Calculated properties

With binary-encounter-Bethe (BEB) theory on Hartree-Fock orbitals with an ωB97M-V threshold, we obtain for gaseous RuF3(OH) (name: trifluoro(hydroxo)ruthenium) (remark: not checked against measurements; its ionization threshold is unsure; a ground state's spin is unsure) a total ionization cross section at an incident electron energy of 12 eV of 0.00334 Å².
Calculations on gaseous RhOF2 (name: difluorooxorhodium) with binary-encounter-Bethe (BEB) theory on Hartree-Fock orbitals with an ωB97M-V threshold (remark: not checked against measurements) yield a total ionization cross section at an incident electron energy of 12 eV of 0.00828 Å² and a total ionization cross section at an incident electron energy of 15 eV of 0.131 Å².
Calculations on gaseous GeCl3(O2CH) (name: trichloro(formato)germane) with binary-encounter-Bethe (BEB) theory on G0W0 levels//ωB97X-D3(BJ) (remark: not checked against measurements) yield a total ionization cross section at an incident electron energy of 12 eV of 0.0201 Å², a total ionization cross section at an incident electron energy of 15 eV of 1.53 Å², a total ionization cross section at an incident electron energy of 20 eV of 5.35 Å², a total ionization cross section at an incident electron energy of 30 eV of 11.0 Å², a total ionization cross section at an incident electron energy of 50 eV of 15.9 Å² and a total ionization cross section at an incident electron energy of 70 eV of 17.1 Å².
Calculations on gaseous SbCl2(OtBu) (name: (tert-butoxo)dichloroantimony) with binary-encounter-Bethe (BEB) theory on G0W0 levels//ωB97X-D3(BJ) (remark: not checked against measurements) yield a total ionization cross section at an incident electron energy of 12 eV of 0.524 Å², a total ionization cross section at an incident electron energy of 15 eV of 3.26 Å², a total ionization cross section at an incident electron energy of 20 eV of 8.97 Å², a total ionization cross section at an incident electron energy of 30 eV of 16.9 Å², a total ionization cross section at an incident electron energy of 50 eV of 23.2 Å² and a total ionization cross section at an incident electron energy of 70 eV of 24.3 Å².
Calculations on gaseous MoF5(NHMe) (name: pentafluoro(methylamido)molybdenum) with binary-encounter-Bethe (BEB) theory on G0W0 levels//ωB97X-D3(BJ) (remark: not checked against measurements) yield a total ionization cross section at an incident electron energy of 12 eV of 0.0521 Å², a total ionization cross section at an incident electron energy of 15 eV of 0.411 Å², a total ionization cross section at an incident electron energy of 20 eV of 2.85 Å², a total ionization cross section at an incident electron energy of 30 eV of 7.55 Å², a total ionization cross section at an incident electron energy of 50 eV of 12.4 Å² and a total ionization cross section at an incident electron energy of 70 eV of 14.4 Å².
With binary-encounter-Bethe (BEB) theory on G0W0 levels//ωB97X-D3(BJ), we obtain for gaseous Si(nBu)F3 (name: butyltrifluorosilane) (remark: not checked against measurements) a total ionization cross section at an incident electron energy of 12 eV of 0.0205 Å², a total ionization cross section at an incident electron energy of 15 eV of 0.889 Å², a total ionization cross section at an incident electron energy of 20 eV of 3.91 Å², a total ionization cross section at an incident electron energy of 30 eV of 9.44 Å², a total ionization cross section at an incident electron energy of 50 eV of 14.6 Å² and a total ionization cross section at an incident electron energy of 70 eV of 16.2 Å².
With binary-encounter-Bethe (BEB) theory on G0W0 levels//ωB97X-D3(BJ), we obtain for gaseous TiOCl2 (name: dichlorooxotitanium) (remark: not checked against measurements) a total ionization cross section at an incident electron energy of 12 eV of 0.00811 Å², a total ionization cross section at an incident electron energy of 15 eV of 1.35 Å², a total ionization cross section at an incident electron energy of 20 eV of 4.13 Å², a total ionization cross section at an incident electron energy of 30 eV of 7.73 Å², a total ionization cross section at an incident electron energy of 50 eV of 10.7 Å² and a total ionization cross section at an incident electron energy of 70 eV of 11.4 Å².
Calculations on gaseous NbOBr3 (name: tribromooxoniobium) with binary-encounter-Bethe (BEB) theory on G0W0 levels//ωB97X-D3(BJ) (remark: not checked against measurements) yield a total ionization cross section at an incident electron energy of 12 eV of 0.349 Å², a total ionization cross section at an incident electron energy of 15 eV of 3.11 Å², a total ionization cross section at an incident electron energy of 20 eV of 7.68 Å², a total ionization cross section at an incident electron energy of 30 eV of 13.2 Å², a total ionization cross section at an incident electron energy of 50 eV of 17.2 Å² and a total ionization cross section at an incident electron energy of 70 eV of 17.8 Å².
Calculations on gaseous GaH3(NH3) (name: amminetrihydridogallium) with binary-encounter-Bethe (BEB) theory on G0W0 levels//ωB97X-D3(BJ) (remark: not checked against measurements) yield a total ionization cross section at an incident electron energy of 12 eV of 0.573 Å², a total ionization cross section at an incident electron energy of 15 eV of 1.64 Å², a total ionization cross section at an incident electron energy of 20 eV of 3.29 Å², a total ionization cross section at an incident electron energy of 30 eV of 5.64 Å², a total ionization cross section at an incident electron energy of 50 eV of 7.51 Å² and a total ionization cross section at an incident electron energy of 70 eV of 7.87 Å².
With binary-encounter-Bethe (BEB) theory on G0W0 levels//ωB97X-D3(BJ), we obtain for gaseous MoO2ClI (name: chloroiododioxomolybdenum) (remark: not checked against measurements) a total ionization cross section at an incident electron energy of 12 eV of 0.423 Å², a total ionization cross section at an incident electron energy of 15 eV of 2.27 Å², a total ionization cross section at an incident electron energy of 20 eV of 5.90 Å², a total ionization cross section at an incident electron energy of 30 eV of 10.6 Å², a total ionization cross section at an incident electron energy of 50 eV of 14.4 Å² and a total ionization cross section at an incident electron energy of 70 eV of 15.2 Å².
With binary-encounter-Bethe (BEB) theory on G0W0 levels//ωB97X-D3(BJ), we obtain for gaseous WO2Cl (name: chlorodioxotungsten) (remark: not checked against measurements) a total ionization cross section at an incident electron energy of 12 eV of 0.125 Å², a total ionization cross section at an incident electron energy of 15 eV of 1.03 Å², a total ionization cross section at an incident electron energy of 20 eV of 3.48 Å², a total ionization cross section at an incident electron energy of 30 eV of 6.77 Å², a total ionization cross section at an incident electron energy of 50 eV of 9.68 Å² and a total ionization cross section at an incident electron energy of 70 eV of 10.5 Å².
Calculations on gaseous SnHF2 (name: difluorohydridotin) with binary-encounter-Bethe (BEB) theory on G0W0 levels//ωB97X-D3(BJ) (remark: not checked against measurements) yield a total ionization cross section at an incident electron energy of 12 eV of 0.124 Å², a total ionization cross section at an incident electron energy of 15 eV of 0.450 Å², a total ionization cross section at an incident electron energy of 20 eV of 1.75 Å², a total ionization cross section at an incident electron energy of 30 eV of 3.73 Å², a total ionization cross section at an incident electron energy of 50 eV of 5.54 Å² and a total ionization cross section at an incident electron energy of 70 eV of 6.13 Å².
With binary-encounter-Bethe (BEB) theory on G0W0 levels//ωB97X-D3(BJ), we obtain for gaseous HfCl4(CO) (name: carbonyltetrachlorohafnium) (remark: not checked against measurements) a total ionization cross section at an incident electron energy of 12 eV of 0.0442 Å², a total ionization cross section at an incident electron energy of 15 eV of 2.45 Å², a total ionization cross section at an incident electron energy of 20 eV of 7.27 Å², a total ionization cross section at an incident electron energy of 30 eV of 13.8 Å², a total ionization cross section at an incident electron energy of 50 eV of 19.0 Å² and a total ionization cross section at an incident electron energy of 70 eV of 20.0 Å².
With binary-encounter-Bethe (BEB) theory on G0W0 levels//ωB97X-D3(BJ), we obtain for gaseous SeO (name: selenium monoxide) (remark: not checked against measurements) a total ionization cross section at an incident electron energy of 12 eV of 0.235 Å², a total ionization cross section at an incident electron energy of 15 eV of 0.806 Å², a total ionization cross section at an incident electron energy of 20 eV of 1.99 Å², a total ionization cross section at an incident electron energy of 30 eV of 3.63 Å², a total ionization cross section at an incident electron energy of 50 eV of 5.00 Å² and a total ionization cross section at an incident electron energy of 70 eV of 5.31 Å².
With binary-encounter-Bethe (BEB) theory on G0W0 levels//ωB97X-D3(BJ), we obtain for gaseous HfCl3(OEt) (name: trichloro(ethoxo)hafnium) (remark: not checked against measurements) a total ionization cross section at an incident electron energy of 12 eV of 0.115 Å², a total ionization cross section at an incident electron energy of 15 eV of 2.58 Å², a total ionization cross section at an incident electron energy of 20 eV of 7.66 Å², a total ionization cross section at an incident electron energy of 30 eV of 14.6 Å², a total ionization cross section at an incident electron energy of 50 eV of 20.1 Å² and a total ionization cross section at an incident electron energy of 70 eV of 21.3 Å².